transition-state theory on rev-vdW-DF2//r2SCAN+rVV10 predicts that the reaction HfCl4 → HfCl3* + Cl* at a full inhibitor layer of butyl(dimethylamino)dimethylsilane (bound by SiMe2(nBu)(NMe2) + H* → SiC6H15* + C2H7N; 2.5 per nm²) on amorphous HfO2 with 6.7 OH per nm² (1.19 nm² cell, gas at 10 Pa) (remark: not checked against measurements; from a constrained structure, not a true saddle; in the adsorbed product the ligand only bridges to the surface; one patch of a glass that a learned potential made; other bonds change too; the top may be a constrained point on the way into the layer; the top of the way in, as none of the reaction's own was located; with estimated vibrations) has a log10 of the net rate per site in s⁻¹ at 150 °C, ignoring competing reactions of -15.4, a log10 of the net rate per site in s⁻¹ at 250 °C, ignoring competing reactions of -12.8 and a log10 of the net rate per site in s⁻¹ at 350 °C, ignoring competing reactions of -11.0.